First-principles data

Task: estimate the one-shot HSE06 on r2SCAN+rVV10 orbitals and geometries result for a Pca2_1 HfO2 (010) slab in vacuum (6 cation layers) (polar axis c, 2×1 cell, bare, doped with 2 Al for Hf and 1 O vacancy per 53 Å² cell, dopants in the second cation layer at the face with the higher vacuum level before doping) (remark: the same calculation in r2SCAN+rVV10 missed its lab check; the doped film is only metastable with the dopants in the middle).
Answer: Al segregation energy with respect to the middle of the slab (negative values favor segregation) -0.135 eV per Al

Task: estimate the PBEsol on r2SCAN+rVV10 geometries result for a slab model of the tetragonal ZrO2 (101) surface (P42/nmc, free-standing, 6 cation layers) (indexed on a 3.6 × 3.6 × 5.2 Å cell, with 2 H2O taken up on each face, doped with 1 Al for Zr and 1 interstitial H per 45 Å² cell, dopants in the second cation layer) (remark: the same calculation in r2SCAN+rVV10 missed its lab check; the doped film is only metastable with the dopants in the middle).
Answer: Al segregation energy with respect to the middle of the slab (negative values favor segregation) -0.627 eV per Al